Simulation summary

GFN1-xTB (tight binding) gives NbSi3C4 in No. 156 a density of states within about 0.2 eV of the Fermi energy of 0.567 states/eV per atom.